Task: estimate the SCAN result for Hf4SiC2P in P-6m2 (remark: doubtful: it includes the strain energy of another functional's geometry).
Answer: energy of formation -1.03 eV/atom

Task: estimate the r2SCAN+rVV10 result for CoNiSn4 in P4/mmm.
Answer: energy of formation -0.10 eV/atom

Q: What does PET-OMat-S (machine-learned potential) give for LaY2In3 in P4/mmm?
A: The energy of formation is -0.52 eV/atom.

Q: What does r2SCAN meta-GGA give for CdZn5S4Te2 in P3m1?
A: The energy of formation is -0.75 eV/atom.

Task: estimate the DFT (PBEsol) result for ReTiB2 in Amm2.
Answer: energy of formation -0.77 eV/atom

Q: What does MACE-MPA-0 (machine-learned potential) give for CaAgPO4 in I-4?
A: The energy of formation is -2.30 eV/atom.

Q: What does DFT (PBEsol) give for TaRhNi2 in I4/mmm?
A: The energy of formation is -0.42 eV/atom.

Task: estimate the DFT (PBEsol) result for Ti3Pd5 in P4/mmm.
Answer: energy of formation -0.63 eV/atom

Task: estimate the DFT-LDA result for LaY2In in Pmm2.
Answer: energy of formation -0.26 eV/atom

Q: What does DFT (PBEsol) give for TaMo2N in C2/m?
A: The energy of formation is -0.46 eV/atom.

Q: What does r2SCAN meta-GGA give for In2MnZnF6 in Fm-3m?
A: The energy of formation is -2.34 eV/atom.

Task: estimate the r2SCAN meta-GGA result for lithium gallium diselenide (LiGaSe2) in P-4m2.
Answer: energy of formation -1.04 eV/atom

Q: What does r2SCAN meta-GGA give for Ba2Ca2Ag4As3P in Cm?
A: The energy of formation is -0.90 eV/atom.

Q: What does DFT (PBEsol) give for SrNiTeO6 in P312?
A: The energy of formation is -1.57 eV/atom.

Task: estimate the SCAN result for 2H delafossite silver aluminium oxide (remark: doubtful: it includes the strain energy of another functional's geometry).
Answer: energy of formation -2.26 eV/atom

Task: estimate the rVV10 result for Ga4AsBi3 in R3m (remark: doubtful: it includes the strain energy of another functional's geometry).
Answer: energy of formation 0.01 eV/atom